Calculated properties

The (110) surface of SbAs (space group Pbam) was studied in r2SCAN+rVV10, where its E_surf equals 0.31 J/m^2.